1. amorphous 4:1:1 indium-gallium-zinc oxide, O atom (bonded to 2 In and 2 Zn; 2.66 Å from the defect) at an O vacancy holding one H (charge +1; as H on metal; the missing O was bonded to 2 In, 1 Ga and 1 Zn; nearest metals Ga at 2.0 Å, Zn at 2.2 Å, In at 2.4 Å, In at 2.6 Å and In at 2.8 Å): r2SCAN (remark: not checked against measurements; a learned potential made the glass; without the cell's charged background, about 0.2 eV higher per unit of positive charge; with the core hole its sign may differ) initial-state contribution to the O 1s binding energy shift from the average over O atoms in the defect-free film 0.23 eV, O 1s BE shift (initial state only, same atom, defective minus pristine) 0.31 eV
2. the product complex of the gas-phase ligand exchange MoF6 + Al(N(CH3)2)3 → Mo(N(CH3)2)F5 + Al(N(CH3)2)2F, singlet: ωB97X-V Al–F distance (bond formed in the reaction) 1.70 angstrom, Mayer bond order (MBO) of the Al–F bond created during the reaction 0.93
3. hexagonal La$_{2}$O$_{3}$ [P-3m1], palladium interstitial (Pd$_{i}$): DD-RSH-CAM (remark: a lower state may be missing; this method missed its lab check on levels) zero-phonon line energy E$_{ZPL}$ for capture of a hole by the defect with charge 0 3.36 eV, E$_{rel}$ (h⁺ capture at q = 0) 1.68 eV, free-to-bound emission peak (radiative hole capture, initial q = 0) 1.68 eV, free-to-bound emission linewidth at 300 K (hole capture in charge state 0) 0.74 eV
4. monoclinic HfO$_{2}$, phosphorus incorporated on the hafnium sublattice (P$_{Hf}$), 1E20 defects/cm3 of charge -1, P relaxes away from the ideal site, no phonon scattering by carriers, direction-averaged: r2SCAN + T-matrix and Boltzmann transport (remark: this method missed its lab check on dopants that give free carriers; the defect's scattering is probably a little low; the host's anharmonic force constants fit less well than usual) phonon thermal conductivity degradation (T = 300 K) 16 %, increase in inverse thermal conductivity at 300 K 15 m K/kW
5. wurtzite Ga0.75Sc0.25N with compensating vacancies on 2.08% of the cation sites and compensating vacancies on 2.08% of the N sites, stress-free, one quasi-random Ga35Sc12N47 cell, single domain: LDA (remark: not checked against measurements) elastic modulus C11 272 GPa, elastic modulus C12 132 GPa, elastic modulus C13 108 GPa, elastic modulus C33 253 GPa, elastic modulus C44 70 GPa
6. first intermediate in the aqueous cleavage of the Si-Si bond of Si(SiH3)(NH2)(OH)-SiH3 (a cluster model of silicon with nitrogen) by OH⁻, 3 further explicit waters, etchant at 1 mol/L, associative path; at this point: adduct: B3LYP-D4/C-PCM Si–Si(leaving group) distance 2.492 angstrom
7. polar Pca2₁ phase of Hf$_{0.5}$Zr$_{0.5}$O$_{2}$ with 6.25 cat.% Y and compensating vacancies on 1.56% of O sites, zero stress, single Hf$_{15}$Zr$_{15}$Y$_{2}$O$_{63}$ SQS, homogeneous polarization switching via Pbcm, O ions crossing the cation planes: LDA (remark: not checked against measurements) polarization switching barrier 146.3 meV per formula unit, energy difference between the reversed and initial states at fixed dopant positions 3.1 meV per formula unit, ½ΔP on switching, c-axis component 66.4 μC/cm²
8. wurtzite ZnO [P63mc], vacancy of Zn next to interstitial H, in its lowest form at each charge: HSEsol (remark: not checked against measurements) minimum principal component of the elastic dipole tensor for q = 0 (positive = expansive) -0.3 eV, median of the three elastic dipole tensor eigenvalues for the defect with charge 0 (positive when the crystal tends to expand) 1.0 eV, largest eigenvalue of the defect force-dipole tensor at charge 0 (positive when the defect expands the lattice) 1.7 eV
9. the gas-phase dissociative electron attachment e⁻ + TiOF → TiO⁻ + F: CCSD(T)//ωB97X-D3(BJ) (remark: not checked against measurements; some of this molecule's thresholds have a large triples correction) thermodynamic threshold (T = 0 K) 4.59 eV
10. polar Pca2₁ phase of ZrO$_{2}$ with 18.8 cat.% Yb and compensating vacancies on 4.69% of O sites, zero external stress, random alloy modelled by one Zr$_{26}$Yb$_{6}$O$_{61}$ SQS: LDA (remark: not checked against measurements; the polar phase is strongly distorted) direction-averaged optical permittivity 5.23
11. the gas-phase addition MoOCl4 + NH3 → Mo(NH2)(OH)Cl4: PW6B95-D3(BJ)//ωB97X-D3(BJ) (remark: not checked against measurements) ΔH$_{rxn}$ at 298 K 68.5 kJ/mol
12. electron ionization of gaseous In(OH)$_{2}$ with neutral loss of In(OH) to leave OH⁺ and 2 free electrons: PBE0-D3(BJ)//ωB97X-D3(BJ) (remark: not checked against measurements) thermodynamic threshold (T = 0 K) 14.68 eV
13. dissociation of adsorbed CCHCHCHCH(C)O into adsorbed CCHCCHCH(C)O and H on Ru(10-15): harmonic transition-state theory on r2SCAN+rVV10//rev-vdW-DF2 (remark: the same calculation in rev-vdW-DF2 missed its lab check on barriers) log10(k$_{f}$/s⁻¹) at 200 °C 1.8, log10(k$_{f}$/s⁻¹) at 300 °C 3.9, log10(k$_{f}$/s⁻¹) at 400 °C 5.3, log10 of the reverse rate constant in s⁻¹ at 300 °C, per site at unit coverages 6.0
14. α-Al$_{2}$O$_{3}$ [R-3c], yttrium incorporated on the aluminum sublattice (Y$_{Al}$), neutral, defect concentration 1 × 10²⁰ cm⁻³: r2SCAN + T-matrix and Boltzmann transport (remark: this method missed its lab check) phonon thermal conductivity normal to the c-axis at 300 K 28.1 W/m·K, phonon thermal conductivity parallel to the c-axis at T = 300 K 28.3 W/m·K
15. isolated Cl⁰–Rh⁰ atom pair, lowest electronic state found, classical scattering, repulsive part of the potential, vs. center-of-mass energy: scalar-relativistic CCSD(T) (remark: not checked against measurements) transport cross section at 100 eV 3.70 Å², transport cross section at 300 eV 2.35 Å², transport cross section at 1000 eV 1.25 Å², transport cross section at 3000 eV 0.609 Å²
16. amorphous Si2N2O with 1.7 NH2, 3.4 OH and 3.4 NH per nm², reaction O-H* + Si3H8 → O-SiH2(SiH3)* + SiH4, 1.18 nm² cell: HSE06-D3(BJ)//r2SCAN+rVV10 (remark: r2SCAN+rVV10 missed its lab check on barriers; its edge-sharing tetrahedra may be unusually reactive; one patch of a glass that a learned potential made; the slab has a lower form) ΔE‡ (from the adsorbed state) 1.58 eV, ΔE$_{TS}$ (vs. separated reactants) 0.85 eV